Formula; Symmetry; System; Method; Mean density of states in a window of roughly ±0.4 eV centred on EF [states/eV per atom]
CaScSe₂; #123; hafnium on the calcium site, 1 in every 8 substituted; HSE06; 0.305